DFT results

Compound, Case, Method, Remark, Distance from Nb to its nearest bonded Cl neighbour [Å], Largest bond length d(Nb–Cl) [Å], Adsorbate–surface Nb–O bond length [Å], Vertical position with respect to the top non-H surface atom prior to adsorption [Å]
amorphous Al2O3 with 7.2 OH groups/nm², "Nb atom (bonded to 5 Cl, and to O of the surface) of intact adsorbed NbCl5, coverage 0.90 per nm²", r2SCAN+rVV10, "one small patch, and a learned potential made the glass; the surface is metastable, as it has a lower form", 2.28, 2.40, 2.12, 1.2